First-principles data

Calculations on the reaction Ru(tmm)(CO)3 → Ru(tmm)(CO)2* + CO (Ru(tmm)(CO)3 = tricarbonyl(trimethylenemethane)ruthenium) on amorphous HfO2 with 6.7 F per nm² (1.19 nm² cell) with HSE06-D3(BJ)//r2SCAN+rVV10 (remark: not checked against measurements; one patch of a glass that a learned potential made; the slab has a lower form) yield a reaction energy to the adsorbed products, relative to the separated reactants of 0.65 eV, an energy of the separated products relative to the separated reactants of 0.75 eV and a ΔE_des (gaseous product) of 0.10 eV.